Relaxed structures from a DFT study of the gas-phase protolysis Ta((CH3)3CN)(N(CH3)2)3 + CH3CH(CH3)OH → Ta(CH3CH(CH3)O)((CH3)3CN)(N(CH3)2)2 + HN(CH3)2

They can include metastable forms and fragments. Learned potentials proposed many of the starting structures.

A free molecule (11 C, 28 H, 3 N, 1 O and 1 Ta atoms, singlet), relaxed in ωB97X-D3(BJ):
44
pbc="F F F"
Ta -0.197 0.737 0.381
C -0.944 -2.344 2.284
H -2 -2.054 2.389
H -0.737 -2.517 1.215
H -0.784 -3.287 2.83
C -0.034 -1.242 2.815
H -0.259 -1.075 3.884
C 1.445 -1.588 2.668
H 1.689 -1.748 1.605
H 1.696 -2.504 3.226
H 2.071 -0.765 3.046
O -0.306 -0.025 2.143
C -1.099 -2.236 -2.089
H -1.37 -2.716 -1.136
H -1.922 -1.562 -2.377
H -1.003 -3.018 -2.86
C 0.209 -1.444 -1.938
C 0.56 -0.76 -3.268
H -0.24 -0.061 -3.559
H 1.494 -0.186 -3.17
H 0.689 -1.5 -4.075
C 1.347 -2.388 -1.52
H 1.098 -2.894 -0.574
H 2.278 -1.819 -1.369
H 1.528 -3.158 -2.288
N 0.033 -0.433 -0.927
C 1.455 2.97 1.354
H 1.404 3.993 0.933
H 2.391 2.891 1.941
H 0.622 2.866 2.071
N 1.385 1.95 0.323
C 2.488 2.02 -0.611
H 3.461 1.903 -0.095
H 2.511 2.992 -1.142
H 2.397 1.222 -1.36
C -2.745 1.692 -1.177
H -2.791 2.686 -1.664
H -3.783 1.404 -0.915
H -2.361 0.969 -1.91
N -1.893 1.712 -0.008
C -2.351 2.639 1.012
H -1.703 2.595 1.905
H -3.375 2.394 1.352
H -2.353 3.687 0.653

The products' complex (13 C, 35 H, 4 N, 1 O and 1 Ta atoms, singlet), relaxed in ωB97X-D3(BJ):
54
pbc="F F F"
Ta 0.036 -0.489 0.238
C -2.379 0.551 -2.906
H -3.144 0.66 -2.121
H -2.697 1.141 -3.782
H -2.337 -0.51 -3.195
C -1.004 1.011 -2.394
C -1.069 2.486 -1.963
H -0.087 2.815 -1.59
H -1.807 2.622 -1.156
H -1.361 3.138 -2.803
C 0.033 0.858 -3.517
H 0.064 -0.183 -3.874
H -0.214 1.507 -4.373
H 1.037 1.128 -3.152
N -0.621 0.2 -1.266
C 1.906 -1.976 -1.795
H 1.277 -1.427 -2.505
H 1.745 -3.061 -1.961
H 2.968 -1.765 -2.034
N 1.581 -1.589 -0.44
C 2.391 -2.304 0.528
H 2.187 -3.394 0.517
H 3.474 -2.172 0.333
H 2.2 -1.938 1.55
C -2.323 -2.546 0.17
H -2.082 -3.557 -0.216
H -2.607 -1.918 -0.686
H -3.21 -2.656 0.83
N -1.205 -1.956 0.87
C -0.792 -2.732 2.02
H -1.605 -2.832 2.769
H 0.058 -2.251 2.537
H -0.47 -3.756 1.745
C -2.816 0.852 1.16
H -3.191 -0.162 1.351
H -3.436 1.576 1.72
H -2.896 1.048 0.085
N -1.408 0.909 1.567
C -1.263 0.694 3.013
H -1.615 -0.32 3.251
H -1.859 1.416 3.598
H -0.203 0.781 3.282
C 3.041 1.747 2.448
H 4.083 2.089 2.337
H 2.414 2.618 2.699
H 2.997 1.037 3.289
C 2.538 1.085 1.169
H 3.195 0.226 0.933
C 2.568 2.037 -0.024
H 2.213 1.519 -0.928
H 3.587 2.41 -0.213
H 1.909 2.901 0.163
O 1.225 0.611 1.385
H -1.024 1.822 1.339

The reactants' complex (13 C, 35 H, 4 N, 1 O and 1 Ta atoms, singlet), relaxed in ωB97X-D3(BJ):
54
pbc="F F F"
Ta 0.946 -0.536 0.063
C 0.172 2.558 -2.341
H 1.035 2.992 -1.811
H 0 3.139 -3.262
H -0.716 2.659 -1.698
C 0.435 1.079 -2.665
C 1.673 0.956 -3.565
H 1.887 -0.103 -3.776
H 2.552 1.395 -3.068
H 1.519 1.479 -4.523
C -0.788 0.478 -3.374
H -1.674 0.536 -2.723
H -1.008 1.018 -4.31
H -0.606 -0.58 -3.619
N 0.669 0.36 -1.437
C 3.009 -2.528 0.86
H 2.17 -2.691 1.558
H 3.909 -2.318 1.469
H 3.174 -3.487 0.332
N 2.72 -1.45 -0.068
C 3.782 -1.252 -1.034
H 4.736 -0.991 -0.536
H 3.961 -2.168 -1.631
H 3.521 -0.44 -1.724
C -0.684 -2.523 1.58
H -1.695 -2.372 2
H 0.02 -2.113 2.323
H -0.499 -3.613 1.507
N -0.534 -1.864 0.293
C -1.499 -2.329 -0.683
H -1.383 -3.412 -0.881
H -1.368 -1.791 -1.631
H -2.538 -2.167 -0.335
C 0.751 2.233 1.532
H 0.083 2.574 2.345
H 1.715 2.766 1.638
H 0.302 2.521 0.574
N 0.94 0.791 1.581
C 1.521 0.361 2.845
H 0.838 0.551 3.694
H 2.478 0.879 3.048
H 1.738 -0.721 2.837
C -2.685 1.325 0.445
H -3.516 1.259 -0.276
H -2.584 2.374 0.767
H -1.763 1.03 -0.081
C -2.938 0.421 1.649
H -3.019 -0.622 1.284
C -4.221 0.777 2.385
H -4.356 0.119 3.257
H -5.096 0.669 1.725
H -4.177 1.818 2.744
O -1.877 0.504 2.597
H -1.031 0.449 2.119
